## freestanding (001) film of orthorhombic TiO2 (brookite, space group Pbca) with a thickness of 6 cation layers, indexed on a 9.2 × 5.4 × 5.1 Å cell, with 1 H2O taken up on each face per 50 Å² cell
r2SCAN on r2SCAN+rVV10 geometries results
remark: not checked against measurements; these methods wrongly put other TiO2 phases below rutile
relative energy (bulk P42/mnm rutile plus free H2O at 0 K taken as zero): 161.2 meV per cation
total energy of the uncleaved crystal relative to that of bulk rutile (space group P42/mnm): -28.7 meV per cation